Computed values

the reaction Zr(CH3O)(CH3)* → Zr(CH3)* + CH3O* on Al-terminated D0₂₃-ZrAl3(110) was studied in harmonic transition-state theory on r²SCAN+rVV10//rev-vdW-DF2 (remark: the same calculation in rev-vdW-DF2 missed its lab check on barriers), where its log10(k_f/s⁻¹) at 200 °C equals -1.1, its log10(k_f/s⁻¹) at 300 °C equals 1.1, its log10(k_f/s⁻¹) at 400 °C equals 2.7 and its log10 of the reverse rate coefficient in s⁻¹ per surface site at 300 °C, for unit coverages of the reacting species equals 3.3.